Computed values

Q: What does r²SCAN ΔSCF on r²SCAN+rVV10 geometries give for a surface O atom (bonded to 2 H and 2 La; donating 2 H bonds to O; 0.3 Å above the adsorbate-free surface's top heavy atom) beside intact adsorbed hexafluoroacetylacetone (enol) on La2O3(0001) (hexagonal, hydroxylated, 10.0 OH/nm²) (θ = 0.83 nm⁻²) (remark: its lab check passed, but had no case like this; one of several forms of this termination; the surface is metastable, as it has a lower form; the substrate's O line converged slowly; a bond of the surface opens)?
A: The initial-state contribution to the substrate-referenced oxygen 1s binding-energy shift is 2.53 eV.

Task: estimate the ωB97M-V//ωB97X-D3(BJ) result for the gas-phase dissociative electron attachment e⁻ + SbCl3(PMe3) → SbCl2(PMe3) + Cl⁻ (remark: not checked against measurements).
Answer: 0 K thermochemical limit for the reaction -0.30 eV

Task: estimate the HSE06 ΔSCF on r²SCAN+rVV10 geometries result for a surface Zr atom (bonded to 7 O; 1.6 Å below the adsorbate-free surface's top heavy atom) beside intact adsorbed acetone on hydroxylated monoclinic ZrO2 (-111) facet with 4.5 μ-OH groups per nm² (θ = 0.75 nm⁻²) (remark: its lab check passed, but had no case like this; a bond of the surface opens; less sure for a transition metal in a compound).
Answer: Zr 3d5/2 BE shift from the substrate signal -0.26 eV

Task: estimate the r²SCAN result for an interstitial N2 in amorphous InGaZnO_x (In:Ga:Zn = 2:1:1) (charge 0, as an N2 molecule, with N bonded to In at 2.51 Å, and N bonded to Zn at 2.38 Å, In at 2.62 Å) (remark: a learned potential made the glass).
Answer: bond distance R_N–N 1.097 Å, wavenumber of the highest harmonic normal mode of the defect in a frozen host 2344 cm⁻¹ and average Bader effective charge of the N in question -0.06 e